H2 adsorbate on Ru(0001) by optB88-vdW//rev-vdW-DF2 (remark: the same calculation in rev-vdW-DF2 missed its lab check on binding energies) → adsorption free energy in the harmonic approximation at 200 °C and 10 Pa 0.48 eV, adsorption free energy in the harmonic approximation at 300 °C and 10 Pa 0.67 eV, adsorption free energy in the harmonic approximation at 400 °C and 10 Pa 0.86 eV
SiI2(ads) on Mo3Si(110) with Si termination by rev-vdW-DF2 (remark: this method missed its lab check on binding energies; some starts fell apart, so it may be short-lived) → adsorption free energy in the harmonic approximation at 200 °C and 10 Pa -1.63 eV, adsorption free energy in the harmonic approximation at 300 °C and 10 Pa -1.36 eV, adsorption free energy in the harmonic approximation at 400 °C and 10 Pa -1.10 eV